Q: What does revPBE give for ordered Sr$_{0.5}$Ca$_{0.5}$SnO$_3$ (space group No. 225) (remark: doubtful: the cell and its end members may not have kept one structure)?
A: The energy of mixing ΔE$_{mix}$ (reference states: CaSnO$_3$ and SrSnO$_3$, both in space group Pm-3m) is 1.408 meV per atom.